Calculated properties

Ru(0001) surface with a 1/4 ML p(2×2) oxygen adlayer in hcp hollow sites, C atom (bonded to 3 H and C; one of 3 alike) of intact adsorbed tBuNH2, θ = 0.99 nm⁻² / r2SCAN ΔSCF on r2SCAN+rVV10 geometries (remark: not checked against measurements) / initial-state part of the C 1s shift (relative to C bonded to 3 H and C in gaseous tBuNH2, after adding the adsorbate-free surface's work function): 1.19 eV